PBEsol on r2SCAN+rVV10 geometries run on isolated slab with 6 metal-atom layers built from bulk ferroelectric Pca21 ZrO2 in the (100) orientation, Zn-doped in the second cation plane, 1 Zr replaced and 1 O removed per 1×2 cell of 51 Å², no adsorbates, polar axis c (remark: the same calculation in r2SCAN+rVV10 missed its lab check; the doped film is only metastable with the dopants in the middle; includes a rearrangement of a face with the dopants in the middle) finished: segregation energy from the film's middle (negative if favorable) = -0.736 eV per Zn